Task: estimate the r²SCAN+SOC result for Cs4Cu4Te3Se (Cm) (-3% uniaxial strain along [100]).
Answer: calculated direct band gap 1.724 eV

Task: estimate the MACE-MPA-0 (machine-learned potential) result for Cu2HgSnS2TeSe (Cm).
Answer: transverse wave speed cT in a polycrystalline solid 1.647 km/s and elastic Debye temperature θD 188.5 K